Computed values

[DFT-PBEsol] Ba2AgAu4Sb3 in P-4m2: electronic DOS in a window of about ±0.2 eV centered on the Fermi energy = 0.277 states/eV per atom
[DFT-PBEsol] PdSi2 in Fm-3m: electronic DOS in a window of about ±0.2 eV centered on the Fermi energy = 0.307 states/eV per atom, avg. Fermi velocity v_F = 7.869 10⁵ m/s, ΔE relative to C2/m = -7.14 meV per atom
[DFT-HSE06] Ni5Au in P4/mmm (remark: doubtful: the run may have ended in a false, metastable or unconverged electronic or spin state): electronic DOS in a window of about ±0.2 eV centered on the Fermi energy = 0.358 states/eV per atom, spin polarisation in the vicinity of the Fermi level = -40.34 %, C11 = 317.0 GPa, C12 = -20.86 GPa, C13 = 169.4 GPa, C33 = 151.4 GPa
[DFT (LDA)] Sc4CoCu3 in P4/mmm: electronic DOS in a window of about ±0.2 eV centered on the Fermi energy = 0.800 states/eV per atom, Hill-averaged shear modulus G_H = 43.61 GPa, modulus of elasticity (Hill average) = 116.2 GPa, C11 = 162.5 GPa, C12 = 92.79 GPa, C13 = 92.18 GPa
[DFT-r2SCAN] Gd3Si7 in Cmmm: electronic DOS in a window of about ±0.2 eV centered on the Fermi energy = 0.259 states/eV per atom, spin polarisation in the vicinity of the Fermi level = -16.95 %, highest spin magnetic moment among all atomic sites = 7.098 μB
[rev-vdW-DF2] NbVI6 in P-31m, -1.5% uniaxial strain parallel to [11-20] (remark: doubtful: the cell isn't fully relaxed): electronic DOS in a window of about ±0.2 eV centered on the Fermi energy = 0.660 states/eV per atom, spin polarisation in the vicinity of the Fermi level = 71.19 %, highest spin magnetic moment among all atomic sites = 2.119 μB, strain-induced change in total energy = -3.684 meV per atom, uniaxial stress σ (positive in tension) = -0.225 GPa
[MVS] Ga5N3As2 in R3m, on the lattice of Ga5N3P2: electronic DOS in a window of about ±0.2 eV centered on the Fermi energy = 0.049 states/eV per atom
[DFT-PBEsol] SnGe4 in R-3m: electronic DOS in a window of about ±0.2 eV centered on the Fermi energy = 0.122 states/eV per atom
[DFT-HSE06] La4BiSbSe2 in P2/m: electronic DOS in a window of about ±0.2 eV centered on the Fermi energy = 0.380 states/eV per atom
[TM] FeCo4Pt in F-43m, same cell size and shape as NbCo4Pt: electronic DOS in a window of about ±0.2 eV centered on the Fermi energy = 1.045 states/eV per atom, spin polarisation in the vicinity of the Fermi level = -73.79 %, highest spin magnetic moment among all atomic sites = 2.935 μB
[revTPSS] NiCu in Pm-3m, on the lattice of IrCu: electronic DOS in a window of about ±0.2 eV centered on the Fermi energy = 1.688 states/eV per atom, avg. Fermi velocity v_F = 1.756 10⁵ m/s, spin polarisation in the vicinity of the Fermi level = -63.98 %, highest spin magnetic moment among all atomic sites = 0.251 μB
[DFT-r2SCAN] purple plague (AuAl2) in Fm-3m, +1% biaxial strain in the (111) plane: electronic DOS in a window of about ±0.2 eV centered on the Fermi energy = 0.296 states/eV per atom, avg. Fermi velocity v_F = 11.06 10⁵ m/s, strain-induced change in total energy = 1.923 meV per atom, average in-plane stress (σ_xx + σ_yy)/2 (tensile > 0) = 1.869 GPa
[rev-vdW-DF2] Pb3Te4 in R-3m: electronic DOS in a window of about ±0.2 eV centered on the Fermi energy = 0.700 states/eV per atom
[WC] MgPt2 in Fd-3m, on the lattice of MgNi2: electronic DOS in a window of about ±0.2 eV centered on the Fermi energy = 0.592 states/eV per atom
[LAK] TiAgAl3 in P3m1, at a pressure of 15 GPa: electronic DOS in a window of about ±0.2 eV centered on the Fermi energy = 0.511 states/eV per atom
[DFT (LDA)] Y2TiIrSi2 in P-4m2: electronic DOS in a window of about ±0.2 eV centered on the Fermi energy = 1.144 states/eV per atom, highest spin magnetic moment among all atomic sites = 0.000 μB